Computed values

r²SCAN+rVV10 gives LaCuO2(01-12)/AlInP2(100) [zincblende (110)] a W_sep of 0.87 J m-2, a shortest film–substrate distance of 1.76 angstrom and an interface dipole of -1.42 eV.